{"formula": "orthorhombic perovskite ZrPbO3", "sg": "Pbam, #55", "case": "Co in an interstitial position (Co_i), growth conditions chosen to minimise the dopant's formation energy, Co chemical potential 0 eV referenced to the element", "xc": "r²SCAN with HSE06 band edges", "remark": "a lower state may be missing; not checked against measurements", "ΔEf(q = -3) with the Fermi energy at the VBM [eV]": 12.92, "defect formation energy with EF halfway between the VBM and CBM [eV]": 1.08}
{"formula": "bare Al(111) slab", "case": "C atom (in C11H10Co2O5; bonded to O and Co; one of 5 alike) of the adsorbed product of the step CCTBA → CO* + C11H10Co2O5* (CCTBA dissociates at its Co-C bond), adsorbate coverage of 0.91 per nm²", "xc": "PBEsol ΔSCF on r²SCAN+rVV10 geometries", "remark": "not checked against measurements; the product may have lower forms", "core-level C 1s binding-energy shift (relative to C bonded to O and Co in gaseous CCTBA, a mean over 6 such atoms, after adding the adsorbate-free surface's work function) [eV]": -2.55}
{"formula": "amorphous InGaZnO4", "case": "O atom (bonded to 1 Ga and 2 Zn; to 1 In, 1 Ga and 2 Zn without the defect; 3.21 Å from the defect) at interstitial H (charge -1; as a hydroxyl; nearest metals Ga at 2.6 Å, Ga at 2.7 Å, In at 2.9 Å, Ga at 3.0 Å and Ga at 3.4 Å)", "xc": "HSE06 on r²SCAN geometries", "remark": "such values missed their lab check; a learned potential made the glass; metals trap two of the electrons, and in HSE06 such forms are almost never as stable as charge +1; includes a lasting rearrangement of the glass", "¹⁷O C_Q [MHz]": -4.75}
{"formula": "reaction Rh(C2H4)2(acac)* → Rh(C2H4)2* + acac* on Rh(111) precovered with 15.9 Zn per nm²", "case": "1.57 nm² cell, acac: acetylacetonate", "xc": "optB88-vdW//rev-vdW-DF2", "remark": "the same calculation in rev-vdW-DF2 missed its lab check on clean surfaces' barriers; DFT didn't follow the whole path; it binds differently on the clean surface", "transition-state destabilization relative to the clean surface, both energies referenced to the gas (positive = less stable) [eV]": 1.71}
{"formula": "amorphous InGaZnO_x (In/Ga/Zn molar ratio 2/1/3)", "case": "Zn atom (bonded to 4 O at 1.95 to 2.04 Å), melt-quench model no. 7, without defects", "xc": "LAK on r²SCAN geometries", "remark": "such values missed their lab check; a learned potential made the glass", "⁶⁷Zn quadrupole coupling C_Q (eQV_zz/h) [MHz]": -12.7}
{"formula": "cubic AlNi", "sg": "Pm-3m, #221", "case": "vacancy-assisted La migration, on the Al sublattice, in a pair with one Al vacancy", "xc": "optB86b-vdW on r²SCAN geometries", "remark": "not checked against measurements; activation energies built on it missed their lab check", "migration energy for three-dimensional diffusion [eV]": 2.83, "peak energy of the highest impurity–vacancy exchange step, measured from the most strongly bound impurity–vacancy pair [eV]": 2.83}
{"formula": "2H-AlN", "case": "Hf–Sc defect pair (Hf_Al–Sc_Al), charge 0, spin 1/2, about C1 symmetry, nucleus: Hf with 4 N at 2.02 to 2.09 Å, part of the defect, 3.02 Å from the atom with the most spin", "xc": "DFT-HSE06", "remark": "hardly checked against measurements for such a metal; the isotropic part lacks core polarization", "smallest-magnitude principal value of the ¹⁷⁷Hf hyperfine tensor [MHz]": 45.9, "principal component of A(¹⁷⁷Hf) with the second-largest magnitude [MHz]": 53.2, "hafnium-177 hyperfine interaction tensor eigenvalue farthest from zero [MHz]": 123}
{"formula": "MgO", "sg": "Fm-3m", "case": "Re on Mg's site, in its lowest form at each charge", "xc": "DD-r²SCAN", "remark": "not checked against measurements", "charge-state transition level (0/1+) referenced to the VBM [eV]": 5.79, "pressure coefficient of ε(+1/0) − EV [meV/GPa]": 0, "d(EC − ET)/dp, +1/0 level [meV/GPa]": 65}
{"formula": "the gas-phase ion-pair formation e⁻ + SiCl(NMe2)2 → SiCl(NMe2)⁻ + NMe2⁺ (rearranged) + e⁻", "xc": "r²SCAN-D4//ωB97X-D3(BJ)", "remark": "not checked against measurements", "reaction threshold energy from thermochemistry at 0 K [eV]": 7.59}
{"formula": "Ru(0001) with a terrace O coverage of 4.0 nm⁻²", "case": "etch step *RuO3 + *O → RuO4(g) (the Ru is an adatom, and takes O from the terrace), in-plane supercell area: 1.01 nm2", "xc": "rev-vdW-DF2//r²SCAN+rVV10", "remark": "not checked against measurements", "reaction energy to the adsorbed product in its most stable configuration found [eV]": 0.55}
{"formula": "beta-Si3N4", "sg": "P6_3/m, #176", "case": "Rh in an interstitial position (Rh_i), charge +2, spin 1/2, about Ci symmetry, nucleus: Si with 4 N at 1.72 to 1.80 Å, 3.45 Å from the atom with the most spin, mean of 2 alike", "xc": "PBEsol on HSE06 geometries", "Voronoi spin population of the atom [electrons]": 0.000}
{"formula": "amorphous oxide of Ga and Zn in the atomic ratio 1:1", "case": "O atom (neighbours Ga at 1.84 Å (which has 4 O), Zn at 1.99 Å (5 O), Zn at 2.05 Å (4 O), Zn at 2.11 Å (4 O)), sample 7, generated by quenching, no defect introduced, smeared by 1 eV, energy axis anchored to the peak position measured for ZnO", "xc": "r²SCAN with a full core hole", "remark": "such values missed their lab check; a learned potential made the glass", "leading-edge position of the O K-edge XAS at σ_abs = 0.25 Mb [eV]": 532.40, "centroid energy of the O K-edge absorption spectrum between 528 and 548 eV [eV]": 538.74, "energy position of peak 1 of 3 in the O K-edge X-ray absorption near-edge structure [eV]": 535.5, "absorption peak position E_peak at the O K edge (peak 2 of 3) [eV]": 542.1, "energy of the 3rd of 3 peaks in the O K-edge XAS spectrum [eV]": 546.2}